InGaZnO4 with an amorphous structure, O atom (bonded to 1 Ga and 3 Zn; 2.37 Å from the defect) at interstitial H (charge -1; as a hydroxyl; nearest metals Zn at 2.1 Å, Ga at 2.4 Å, In at 2.5 Å, Zn at 2.6 Å and Zn at 2.7 Å) by r2SCAN (remark: such values missed their lab check; a learned potential made the glass; metals trap two of the electrons, and in HSE06 such forms are almost never as stable as charge +1; includes a lasting rearrangement of the glass; the sign means little, as η is near 1) => C_Q(¹⁷O) -1.40 MHz, quadrupole asymmetry parameter η 0.93